## tetragonal Ta4MoWCo2 (#123), biaxial ε∥ = +0.75%, (110) plane
DFT (PBE) results
cell length a: 4.474 Å
length of lattice vector c: 6.373 Å
ρ_calc: 14.60 g/cm^3
average nearest-neighbor distance: 2.745 Å
smallest first-neighbour distance of molybdenum: 2.744 Å
longest center-to-vertex distance in the Mo coordination polyhedron: 2.744 Å

## orthorhombic ScPb2NbO6 (#38), biaxial ε∥ = +1%, (001) plane
DFT (PBEsol) results
cell length a: 8.113 Å
b lattice parameter: 5.852 Å
length of lattice vector c: 5.848 Å
ρ_calc: 7.753 g/cm^3
average nearest-neighbor distance: 2.033 Å
longest center-to-vertex distance in the Pb coordination polyhedron: 2.455 Å